Computed values

1. SrCaAs2 [P-6m2]: HISS calculated bandgap energy 0.69 eV